Mn-Ru-Pt compound Mn$_{6}$RuPt (P4/mmm) / r2SCAN meta-GGA / Re(ε) at 633 nm 2.0 / Im(ε) at 633 nm 30
TaPd12Zn3 (P4/mmm) / r2SCAN meta-GGA / Re(ε) at 633 nm -8.4 / Im(ε) at 633 nm 32
Hf$_{3}$Al$_{3}$C$_{5}$ (hafnium aluminum carbide) (P6$_{3}$/mmc) / r2SCAN meta-GGA / Re(ε) at 633 nm 0.50 / Im(ε) at 633 nm 14
NdRuSi$_{3}$ (neodymium ruthenium silicide) (I4mm) / r2SCAN meta-GGA / Re(ε) at 633 nm 2.1 / Im(ε) at 633 nm 25
Ti-Sn-Bi compound TiSnBi (Fddd) / r2SCAN meta-GGA / Re(ε) at 633 nm 1.1 / Im(ε) at 633 nm 26
SrSb$_{2}$ (strontium antimonide) (P2$_{1}$/m) / r2SCAN+rVV10 / Re(ε) at 633 nm 9.8 / Im(ε) at 633 nm 17
Ca3Ag3Zn8 (Immm) / r2SCAN meta-GGA / Re(ε) at 633 nm -18 / Im(ε) at 633 nm 14
ScCu2Au8 (C2/m) / r2SCAN meta-GGA / Re(ε) at 633 nm -9.5 / Im(ε) at 633 nm 17
Sc-Ta-Al compound Sc$_{3}$TaAl$_{8}$ (R3m) / r2SCAN meta-GGA / Re(ε) at 633 nm 0.73 / Im(ε) at 633 nm 33
YAuSi (yttrium gold silicide) (Immm) / r2SCAN meta-GGA / Re(ε) at 633 nm -4.9 / Im(ε) at 633 nm 21
La$_{2}$Rh$_{4}$PtAs$_{3}$ (lanthanum rhodium platinum arsenide) (P$\bar{4}$m2) / r2SCAN meta-GGA / Re(ε) at 633 nm 0.47 / Im(ε) at 633 nm 19
Mg2ZnGa9 (P4/mmm) / r2SCAN meta-GGA / Re(ε) at 633 nm -51 / Im(ε) at 633 nm 21
Nb-Ru compound NbRu (P4/mmm) / r2SCAN meta-GGA / Re(ε) at 633 nm 9.2 / Im(ε) at 633 nm 26
La$_{5}$BiSe$_{4}$ (lanthanum bismuth selenide) (Immm) / r2SCAN+rVV10 / Re(ε) at 633 nm 2.5 / Im(ε) at 633 nm 3.9
Hg2GaCl (P21/m) / r2SCAN+rVV10 / Re(ε) at 633 nm 12 / Im(ε) at 633 nm 12
Sc-Ga-Al compound ScGa$_{6}$Al$_{2}$ (P2$_{1}$/c) / r2SCAN meta-GGA / Re(ε) at 633 nm -22 / Im(ε) at 633 nm 33
La-Zr-Zn compound LaZr$_{2}$Zn (P4mm) / r2SCAN meta-GGA / Re(ε) at 633 nm -9.8 / Im(ε) at 633 nm 22
Ca6CuIn5 (Cmmm) / r2SCAN meta-GGA / Re(ε) at 633 nm -6.9 / Im(ε) at 633 nm 12
BaYNiO$_{4}$ (barium yttrium nickel oxide) (I4mm) / r2SCAN+U / Re(ε) at 633 nm 2.7 / Im(ε) at 633 nm 2.0
Sc-Mg-Pt-Ga compound ScMgPt$_{2}$Ga$_{4}$ (Amm2) / r2SCAN meta-GGA / Re(ε) at 633 nm -0.12 / Im(ε) at 633 nm 20
Co-Mn-Al compound Co$_{2}$MnAl (Fm$\bar{3}$m) / r2SCAN meta-GGA / Re(ε) at 633 nm 12 / Im(ε) at 633 nm 16
SrCuAlSi$_{2}$ (strontium copper aluminum silicide) (I$\bar{4}$m2) / r2SCAN meta-GGA / Re(ε) at 633 nm 13 / Im(ε) at 633 nm 17
Cu-Zn compound Cu$_{10}$Zn (C2/m) / r2SCAN meta-GGA / Re(ε) at 633 nm -11 / Im(ε) at 633 nm 6.1
Co2PdPtSi2 (P4mm) / r2SCAN meta-GGA / Re(ε) at 633 nm 11 / Im(ε) at 633 nm 16
SrScB$_{12}$ (strontium scandium boride) (P4/mmm) / r2SCAN meta-GGA / Re(ε) at 633 nm 9.5 / Im(ε) at 633 nm 5.2
Y5InSn2 (I4/mcm) / r2SCAN meta-GGA / Re(ε) at 633 nm -0.36 / Im(ε) at 633 nm 12
La$_{2}$MgRh$_{3}$Ge$_{4}$ (lanthanum magnesium rhodium germanide) (P$\bar{4}$m2) / r2SCAN meta-GGA / Re(ε) at 633 nm -3.4 / Im(ε) at 633 nm 11
dhcp Au / r2SCAN meta-GGA / Re(ε) at 633 nm -9.8 / Im(ε) at 633 nm 2.9
NbNi$_{4}$Ge$_{2}$ (niobium nickel germanide) (P4$_{2}$/mnm) / r2SCAN meta-GGA / Re(ε) at 633 nm -2.3 / Im(ε) at 633 nm 19
BaMnGe (P4/nmm) / r2SCAN meta-GGA / Re(ε) at 633 nm 12 / Im(ε) at 633 nm 15
Hf-Nb compound HfNb (Imma) / r2SCAN meta-GGA / Re(ε) at 633 nm -3.9 / Im(ε) at 633 nm 18
Ba$_{2}$ScRhO$_{6}$ (barium scandium rhodium oxide) (Fm$\bar{3}$m) / r2SCAN meta-GGA / Re(ε) at 633 nm 1.5 / Im(ε) at 633 nm 4.6